DD-RSH-CAM predicts that H3PO4 (space group Cm) (at 4 GPa) has a theoretical minimum vertical band gap of 11.48 eV. r2SCAN gives RbGaAsH (space group #186) (on the lattice of RbAlAsH) a theoretical bandgap of 1.4 eV. MACE-MPA-0 (machine-learned potential) predicts that In₄NPSb₂ (space group #160) has a mean atomic volume of 28 Å³ per atom. PBEsol predicts that Au₆InSb (space group #25) (-1.5% uniaxial strain along [100]) (remark: doubtful: the k-mesh, or the interpolation on it, may be too coarse) has an electronic density of states near the Fermi level (within about 0.2 eV) of 0.316 states/eV per atom. PBEsol gives La₃Ag₃Bi₄ (space group #220) a direction-averaged hole mass mh (harmonic mean) of 0.432 mₑ. N12 predicts that BaBi2O6 (space group C2/c) (remark: doubtful: it includes the strain energy of another functional's geometry) has a formation enthalpy of -1.4 eV atom⁻¹. PET-OMat-S (machine-learned potential) gives CaPt₂Au₄ (space group #139) (-1.2% uniaxial strain along [110]) a mean atomic volume of 19 Å³ per atom. PBEsol gives KCN (space group #9) (at 0.5 GPa) a mean atomic volume of 22 Å³ per atom. TPSS predicts that MgCd₂Zn₂O₅ (space group #21) (remark: doubtful: it includes the strain energy of another functional's geometry) has an energy per atom referenced to the I-4m2 atomic arrangement of -2.776 meV/atom. r2SCAN+D3(BJ) gives C₁₈H₁₀Cl₂O₂S₂ (space group #2) (+0.75% uniaxial strain along [100]) (remark: doubtful) a direction-averaged hole mass mh (harmonic mean) of 5.030 mₑ. rSCAN gives Sr₂Zn₃Ga₄Si (space group #115) an electronic density of states near the Fermi level (within about 0.2 eV) of 0.277 states/eV per atom. MACE-MPA-0 (machine-learned potential) predicts that HfMoW2O10 (space group Cm) (remark: without LO-TO splitting) has a highest-frequency Γ mode without LO–TO splitting of 874 cm^-1. PBEsol predicts that TiNi4Al3 (space group I4/mmm) has an electronic density of states near the Fermi level (within about 0.2 eV) of 0.430 states/eV per atom. r2SCAN+D3(BJ) gives simple cubic P (at 10 GPa) an electronic density of states near the Fermi level (within about 0.2 eV) of 0.271 states/eV per atom and an average electron speed at the Fermi level of 17.01 10⁵ m/s. G0W0+BSE gives SiGe₃N₄O₂ (space group #1) a refractive index n at 589 nm with electron-hole interaction of 1.910. r2SCAN predicts that ordered Sn₀.₂₅Si₀.₇₅Te₂ (space group #5) has a mean atomic volume of 36 Å³ per atom.